Compound, Symmetry, Theory, Remark, Formation energy referenced to the P6̄m2 phases of NbN and NbC [meV atom⁻¹]
Nb2CN, Imm2, optB86b-vdW, doubtful: it includes the strain energy of another functional's geometry, -32.32